pure-silica zeolite A (SiO2), Se_Si; r²SCAN, against HSE06's band edges; donor ionization energy 6.31 eV; acceptor CTL w.r.t. VBM 5.93 eV; deepest defect level measured from the nearest band edge 1.44 eV